Compound & System & Theory & Remark & Adsorption energy of the intact molecule, negative when bound [eV] \\
\hline
amorphous HfO$_{2}$ at an OH density of 6.7 per nm² on which Ru(cymene)(chd) has bound as O-Ru(cymene)(chd·H)* by taking H from a surface O-H* & H2 adsorbed, slab cell with a surface area of 1.19 nm² & r2SCAN+rVV10 & not checked against measurements; one patch of a glass that a learned potential made & -0.13 \\